Computed values

PBEsol run on Ta3Os2RuFe3Zn3 (Imm2, orthorhombic) finished: mean distance from Os to its 8 nearest neighbours = 2.612 Å
PBEsol run on Ta3OsRu2Fe3Zn3 (Imm2) finished: mean distance from Os to its 8 nearest neighbours = 2.610 Å